The etch step CH3F(g) → CH3 (on 1 N) + F (on 1 Si) (CH3F breaking its C-F bond) on pristine (0001) facet of β-phase Si₃N₄ (1.50 nm² cell) was studied in transition-state theory on r²SCAN+rVV10 (remark: not checked against measurements; a lower path may exist; the surface is metastable, as it has a lower form), where its log10 of the rate constant in s⁻¹ for reaction from the adsorbed state at 25 °C equals 2.1, its log10 of the rate constant in s⁻¹ for reaction from the adsorbed state at 250 °C equals 6.6 and its log10 of the rate constant in s⁻¹ for reaction from the adsorbed state at 600 °C equals 9.0. Within DFT-PBEsol, BaTiO₃ [P4mm, #99] (tetragonal perovskite structure) (remark: in r2SCAN the structure is unstable, or nearly so, even before it's strained) is found to have a lattice constant a of 3.956 Å and a cell length c of 4.046 Å. Within LAK, oxygen vacancy in TiN(001)/a-Ta₂O₅/TiN(001) stack with 5.2 extra O atoms per nm² (1.9 Å from the electrode's outer plane at interface 2, at a site bonded to 1 Ta + 1 Ti, 8.6×10¹³ per cm²) (remark: one site in one model; only metastable here; only its sign was checked against measurements) is found to have a ΔΦB,n (> 0 when the effective work function increases) of -0.24 eV. the aqueous oxidation of the Si-Si bond of Si(BH3⁻)(SiH3)(OH)-SiH3 (a cluster model of silicon with boron) by HO2⁻ (3 further explicit waters, etchant at 1 mol/L, an alternative to the lowest path found, one-step oxidation) was studied in LC-ωPBE-D3(BJ)/SMD//B3LYP-D4 (remark: this method missed its lab check; continuum solvation is poor at so high a charge), where its free energy of activation ΔG_act (25 °C, max. rise from reactants or any prior minimum) equals 91.9 kJ/mol. Within RPBE ΔSCF on r²SCAN+rVV10 geometries, a C atom (in C2H6Si; bonded to 3 H and Si, and to W of the surface) of the adsorbed product of the step SiMe3* → SiMe2* + Me* (earlier: SiMe3(NMe2) dissociates at its bond to NMe2) on bare W(110) (coverage 0.88 per nm²) (remark: not checked against measurements; the product may have lower forms) is found to have a C 1s core-level shift vs. C bound to 3 H and Si in gas-phase DMATMS after adding the work function of the adsorbate-free surface of -1.01 eV. Within PBE0-D3(BJ)//ωB97X-D3(BJ), the gas-phase dissociative electron attachment e⁻ + SiH3(NEt2) → SiH3⁻ + NEt2 (remark: not checked against measurements) is found to have a 0 K thermochemical limit for the reaction of 2.23 eV. Within DFT-r2SCAN, Oᵢ diffusion in TiAl [P4/mmm, #123] (remark: not checked against measurements; run without spin, though r2SCAN would give the crystal moments; a lower path may have been missed; reaching this path from the most stable site may cost more) is found to have an Em (3D diffusion, without ZPE) of 1.35 eV and a ZPE-corrected migration barrier for 3D diffusion of 1.33 eV. the reaction Al(CH3CH(CH2)CH3)2(iPr-amd)* → Al(CH3CH(CH2)CH3)(iPr-amd)* + CH3CH(CH2)CH3* on Al-terminated θ-CuAl2(001) (iPr-amd: N,N'-diisopropylacetamidinate) was studied in r²SCAN+rVV10//rev-vdW-DF2 (remark: the same calculation in rev-vdW-DF2 missed its lab check), where its forward activation barrier from the adsorbed reactant equals 0.91 eV and its transition-state energy referenced to the vapor-phase reactant equals -0.19 eV.